Computed values

ωB97M-V//r2SCAN+rVV10 gives the reaction O-H* + SiH2(NHtBu)2 → O-SiH2(NHtBu)* + tBuNH2 (first ligand exchange) on non-crystalline SiO2 with 4.1 surface OH per nm² (A = 1.45 nm² per surface cell) (remark: r2SCAN+rVV10 missed its lab check on barriers; one patch of a glass that a learned potential made) an activation barrier (from the adsorbed state) of 0.40 eV, a transition-state energy (relative to the separated reactants) of -0.86 eV, a reverse barrier (from the adsorbed products) of 0.64 eV and an overall barrier (largest rise from any state to a later one, desorption included) of 0.61 eV.